r2SCAN meta-GGA run on Sc2SbSe (R-3m) finished: number of 4p electrons per selenium atom in filled states = 4.8, centre of gravity of the occupied Se 4p states with respect to the Fermi energy = -5.10 eV